Computed values

We ran G₀W₀@r2SCAN on Ba<sub>2</sub>CdS<sub>3</sub> (No. 62) (gap: G0W0, wavelength: 589, thickness: 500) and found that its computed G0W0 band gap to which the spectrum is shifted is 3.69 eV.